DFT results

1. F_O defect in a-In-Zn-O (In/Zn = 1/5), in place of an O atom that was bonded to four Zn atoms at 1.93, 1.99, 2.04 and 2.07 Å: DD-PBE0 (remark: a learned potential made the glass; not checked against measurements; one site in one model) charge-state transition level (+/-) under the CBM -0.85 eV
2. Cu2O(100) with 5.6 bridging OH per nm² (a model of copper's native oxide), carrying the product of RuCp2 → C10H9Ru* + H* (by C-H scission, and then H2O leaves to the gas, taking the surface's OH with it), reaction Ru(C5H5)(C5H4)* + H2 → RuH(C5H4)* + CpH, cell footprint 1.43 nm²: r2SCAN+rVV10 (remark: the precursor's own reaction is doubtful) length of the new Ru-H bond in the product 1.80 Å
3. elementary reaction Ta(CH3O)2(NH)* + H* → Ta(CH3O)(NH)* + CH3OH* on ε-TaN(10-11) with N termination: rev-vdW-DF2 (remark: this method missed its lab check; the saddle is only one stage's, and another may be higher; DFT didn't follow the whole path) E<sub>act</sub> vs. separately adsorbed reactants 2.93 eV
4. Cu(111) (clean surface), surface Cu atom (bonded to 9 Cu, and to Al of the adsorbate; level with the adsorbate-free surface's top heavy atom; one of 2 alike) beside intact adsorbed AlHMe2, θ = 1.14 nm⁻²: r2SCAN on r2SCAN+rVV10 geometries ground-state Bader charge of Cu -0.12 e, Bader charge of Cu with the core hole (hole charge included) 0.38 e
5. CoSi<sub>2</sub>, (553) surface plane, fluorite structure, unreconstructed, stoichiometric, vicinal to (111), terraces terminated by a complete Si-Co-Si trilayer, most stable edge termination in PBEsol at mid-range chemical potentials, lowest-coordinated atom 6-fold Co: RPBE on rescaled PBEsol geometries (remark: not checked against measurements) workfunction 4.88 eV
6. isolated slab with 6 metal-atom layers built from bulk P21/c Hf<sub>0.5</sub>Zr<sub>0.5</sub>O<sub>2</sub> in the (010) orientation, Hf/Zr alternating plane by plane, after adsorption of 4 H<sub>2</sub>O per side per 27 Å² cell: r2SCAN+rVV10 (remark: not checked against measurements; some molecules are loosely bound and turn easily; sensitive to the arrangement of H) interlayer spacing between cation layers 1 and 2 (numbered from the surface with the higher vacuum level) 2.613 Å, interlayer spacing between cation layers 2 and 3 (numbered from the surface with the higher vacuum level) 2.607 Å, interlayer spacing between cation layers 3 and 4 (numbered from the surface with the higher vacuum level) 2.604 Å, interlayer spacing between cation layers 4 and 5 (numbered from the surface with the higher vacuum level) 2.606 Å, interlayer spacing between cation layers 5 and 6 (numbered from the surface with the higher vacuum level) 2.613 Å
7. non-crystalline HfO<sub>2</sub> with 6.7 surface OH groups per square nanometer, reaction Hf(NMe2)4 → HfC8H24N4(H)* (in which the surface's O-H bond parts, with what it took from the surface in brackets; Hf(NMe2)4 = tetrakis(dimethylamido)hafnium) at a full inhibitor layer of methoxytrimethylsilane (bound by SiMe3(OMe) + H* → SiC3H9* + CH4O; 2.5 per nm²), less one molecule per cell,, cell footprint 1.19 nm²: rev-vdW-DF2//r2SCAN+rVV10 (remark: not checked against measurements; one patch of a glass that a learned potential made) ΔE<sub>r</sub> for forming the adsorbed products from the non-interacting reactants -1.10 eV
8. ZnInGaO<sub>4</sub> [R3m], Fe<sub>In</sub> center, ordered model, q = +2, spin moment 3 μ<sub>B</sub>, without phonon-carrier scattering, n<sub>def</sub> = 1×10²⁰ cm⁻³: HSE06 (partly with r2SCAN force constants) + T-matrix and Boltzmann transport (remark: the same calculation in r2SCAN missed its lab check on dopants that give free carriers; the defect's scattering is probably a little low; leaves out scattering by the defect's spin or reorientation; the change in the bonds probably reaches beyond the atoms calculated; the real, disordered material conducts heat much less well) mean phonon-defect scattering rate at 0.5 THz (force-constant perturbation only) 0.034 ns⁻¹, mean phonon-defect scattering rate at 1 THz (force-constant perturbation only) 0.46 ns⁻¹, mean phonon-defect scattering rate at 1.5 THz (force-constant perturbation only) 2.3 ns⁻¹, mean phonon-defect scattering rate at 2 THz (force-constant perturbation only) 8.3 ns⁻¹, mean phonon-defect scattering rate at 3 THz (force-constant perturbation only) 61 ns⁻¹, mean phonon-defect scattering rate at 4 THz (force-constant perturbation only) 88 ns⁻¹
9. gas-phase dissociative electron attachment e⁻ + HiPr-fmd → CH3CHNCHNHCH(CH3)2⁻ + CH3, parent molecule: N,N'-diisopropylformamidine: ωB97M-V//ωB97X-D3(BJ) (remark: not checked against measurements) thermochemical threshold at 0 K 3.30 eV
10. sinoite (Si<sub>2</sub>N<sub>2</sub>O), B<sub>Si</sub> center, most stable configuration of each charge state: r2SCAN meta-GGA (remark: the supercell may bias an open shell's anisotropy; not checked against measurements) lowest eigenvalue of the elastic dipole tensor in charge state 0 (positive for lattice expansion) -8.6 eV, intermediate principal elastic dipole component, charge 0 (sign convention: positive = expansive) -8.0 eV, highest principal component of the elastic dipole tensor, P<sub>max</sub> (charge state 0, positive for expansion of the host) -6.6 eV
11. beta-Si<sub>3</sub>N<sub>4</sub>, diffusion of interstitial Fe, path: the lowest for long-range travel along one line, charge 0: HSE06 hybrid DFT (remark: the supercell may bias an open shell's anisotropy; not checked against measurements) strain derivative of the migration barrier for biaxial strain in the (001) plane (tensile positive) -62 meV/%, minimum strain derivative of the migration barrier over orientations, uniaxial stress along [100] (tensile strain positive) -33 meV/%, upper limit over orientations of the slope of hopping barrier versus tensile strain, uniaxial loading along [100] -4 meV/%
12. gaseous SnH2Et⁻, singlet, anion of: ethyldihydridotin: ωB97X-D3(BJ) zero point energy (ZPE) 2.054 eV
13. Mg-doped wurtzite ZnO with Mg on 33.3% of cation sites, σ = 0, Zn<sub>32</sub>Mg<sub>16</sub>O<sub>48</sub> SQS (one configuration), homogeneous P reversal, wurtzite → h-BN-like → inverted wurtzite: GGA-PBEsol spontaneous polarisation along c, taken as half the switched charge 82.6 μC/cm2
14. the gas-phase dissociative ionization e⁻ + NClBr → NBr⁺ + Cl + 2 e⁻: ωB97M-V//ωB97X-D3(BJ) (remark: not checked against measurements) thermochemical threshold at 0 K 12.56 eV
15. TiO<sub>2</sub> in the rutile structure with Ti partially replaced by Ga and V (1 and 1, respectively, in 8 formula units), most stable configuration found, cell and ions fully relaxed, P1 symmetry, ideal rutile axes (a ≤ b): DFT-LDA (remark: not checked against measurements; the cell is polar, so this may be a frozen ferroelectric's response; undoped rutile TiO2 comes out much too soft; includes local shifts around the defects) ionic polarization P<sub>ion</sub> (nominal charges) 13.4 μC/cm2
16. free-standing (101)-oriented anatase TiO<sub>2</sub> film (I41/amd, 4 cation layers thick), (2×1) surface cell of 39 Å², 2 NH<sub>3</sub> adsorbed per side: r2SCAN+rVV10 (remark: not checked against measurements; these methods wrongly put other TiO2 phases below rutile) energy relative to bulk rutile (P42/mnm) and isolated NH<sub>3</sub> at 0 K -15.6 meV per cation, bulk energy difference ΔE (parent crystal minus P42/mnm rutile) -4.3 meV per cation
17. P replacing Al at the coincidence heterointerface of RuAl(110) and the Si-terminated (111) face of 3C-SiC, areal solute density 1/1.64 nm⁻², commensurate 13:20 surface cells, θ = 16.1°, ε(SiC) = 0.8%, -1.3%: r2SCAN meta-GGA (remark: not checked against measurements; an idealized interface, with no sites tried inside the SiC; the host has moments that may be an artifact) E<sub>FS</sub>^seg, bulk RuAl substitutional site to RuAl fracture surface (negative if bound) -0.68 eV
18. polar orthorhombic (Pca21) Hf<sub>0.5</sub>Zr<sub>0.5</sub>O<sub>2</sub> with Cr on 12.5% of the cation sites and compensating vacancies on 3.12% of the O sites, relaxed lattice parameters and positions (zero stress), one Hf<sub>14</sub>Zr<sub>14</sub>Cr<sub>4</sub>O<sub>62</sub> SQS, no configurational averaging: HSE06 hybrid DFT (remark: not checked against measurements) theoretical band gap (counting any defect levels) 3.98 eV
19. ZnTe [F-43m], Ti<sub>i</sub> center: r2SCAN+rVV10 (remark: the spin is unsure; a lower state may be missing) no. of unpaired electrons for defect charge +2 2, no. of unpaired electrons for defect charge +1 3, m<sub>loc</sub>(Ti), q = +2, PAW-sphere projection 1.54 μB, m<sub>loc</sub>(Ti), q = +1, PAW-sphere projection 1.92 μB
20. (001) SrTiO<sub>3</sub>/BaTiO<sub>3</sub> perovskite SL, 3 and 1 cation planes in turn, stress-free, space group Pc, pseudocubic axes a ≤ b: DFT-LDA (remark: the same calculation in r2SCAN+rVV10 missed its lab check; the cell is polar, so this may be a frozen ferroelectric's response; its symmetry isn't settled; omits the quantum motion that keeps real SrTiO3 non-polar) soft phonon frequency for polarization along a 68 cm^-1, ω<sub>soft</sub> (E ∥ b) 68 cm^-1, soft-mode frequency (E ∥ c) 28 cm^-1, proportion of the ionic dielectric response along a arising from the soft phonon 0.14, soft-mode fraction of the ionic dielectric constant along b 0.14, soft-mode fraction of the ionic dielectric constant along c 0.22
21. electron-induced heterolysis Ti(NCO)<sub>4</sub> → Ti(NCO)<sub>3</sub>⁺ + NCO⁻ in the gas phase: PBE0-D3(BJ)//ωB97X-D3(BJ) (remark: not checked against measurements) thermochemical threshold at 0 K 8.93 eV
22. the Σ55 (756)[11-2] symmetric tilt grain boundary in bcc W: GGA-PBEsol (remark: the same calculation in r2SCAN missed its lab check) grain-boundary energy, γ<sub>GB</sub> 2.616 J m-2
23. gaseous Cu(CO)3⁻, singlet, anion of: tricarbonylcopper: ωB97X-D3(BJ) Hirshfeld charge of the copper atom 0.09 e, stockholder (Hirshfeld) charge on each carbon monoxide ligand -0.36 e
24. dried amorphous SiO2, with strained, exposed Si and 1.4 free OH per nm², Al atom (bonded to 2 C and Cl, and to O of the surface) of intact adsorbed AlMe2Cl, coverage 0.69 per nm²: PBEsol ΔSCF on r2SCAN+rVV10 geometries (remark: not checked against measurements; one small patch, and a learned potential made the glass; the surface is metastable, as it has a lower form; at best metastable, as a reacted form is lower) Al 2p3/2 BE shift from the vapor-phase Me2AlCl value for Al with bonds to 2 C and Cl -0.73 eV